Simulation summary

Calculations on KNaCaLu4O8 (space group P21/m) (compare: mixture) with RPBE yield a volume in RPBE of 16.47 Å³ per atom and a formation energy in RPBE of -2.847 eV per atom.
Calculations on ErCo₃Si₂ (space group Imma) (compare: mixture) with RPBE (remark: 4f levels left out) yield a volume in RPBE of 13.75 Å³ per atom and a formation energy in RPBE of -0.679 eV per atom.